Calculated properties

| Compound | Space group | Theory | ΔE_coh (DMC − DFT) [eV per atom] |
|---|---|---|---|
| CsSbO3 | R-3 | diffusion Monte Carlo on cohesion (with LDA's fixed nodes, against r²SCAN+rVV10) | 0.00 |
| Al2TeSe2 | Cc | diffusion Monte Carlo on cohesion (with LDA's fixed nodes, against r²SCAN) | 0.06 |
| Al2SiTe | I-42d | diffusion Monte Carlo on cohesion (with LDA's fixed nodes, against r²SCAN+rVV10) | -0.14 |
| Ca5P8 | C2/m | diffusion Monte Carlo on cohesion (with LDA's fixed nodes, against r²SCAN) | -0.20 |
| MgO | Fm-3m | diffusion Monte Carlo on cohesion (with LDA's fixed nodes, against r²SCAN+rVV10) | -0.22 |